Calculated properties

Crystal & Space group & Method & Result \\
\hline
Mg2Cu3Si-type Mn$_2$Co$_3$Ge & - & r2SCAN & elastic stiffness c13 83.95 GPa; elastic stiffness c33 277.7 GPa; elastic stiffness c44 34.64 GPa; max. atomic spin moment m$_s$ 3.900 μB; polycrystalline Poisson's ratio ν (Hill average) 0.318; longitudinal wave speed c$_L$ in a polycrystal 5.390 km/s \\
Y$_2$S$_2$Se & R$\bar{3}$m & optB88-vdW & volume per atom 26.4 A^3/atom \\